Simulation summary

Q: What does HSE06 ΔSCF on r2SCAN+rVV10 geometries give for a surface O atom (bonded to Si, and to W of the adsorbate; 0.1 Å above the adsorbate-free surface's top heavy atom) beside the adsorbed product of the step O-H* + WF6 → O-WF5* + HF on α-cristobalite SiO₂(101) slab with single (Q3) silanols at a coverage of 4.9 nm⁻² (coverage 0.61 per nm²) (remark: its lab check passed, but had no case like this; the product may have lower forms)?
A: The O 1s binding energy (referenced to the vacuum level of the adsorbate-free surface, calibrated to one measured line) is 538.70 eV and the O 1s relative binding energy (substrate line set to zero) is 0.74 eV.